[PBEsol on rescaled r²SCAN geometries] titanium carbide TiC (space group Fm-3m), S at an interstitial site, competing low-energy geometry, S_C plus the kicked-out C in an off-lattice position, S coordination: 6 Ti + 3 C, d(S–nearest ideal C site) = 0.03 Å (remark: not checked against measurements; the lowest interstitial has a host atom off its site, which may take a high barrier to reach): relative energy (above r2SCAN's most stable site, which has S next to 6 Ti, host C displaced off the lattice sites; without zero-point energy) = 0.25 eV